Crystal	System	Functional	⁶⁹Ga quadrupolar coupling constant CQ [MHz]	Voronoi spin population of the atom [electrons]
gallium nitride	Pt at the Ga position, charge -1, spin 1, about C3v symmetry, nucleus: Ga with 4 N at 1.90 to 1.96 Å, 3.42 Å from the atom with the most spin, mean of 3 alike	r²SCAN on HSE06 geometries	-12.2	0.002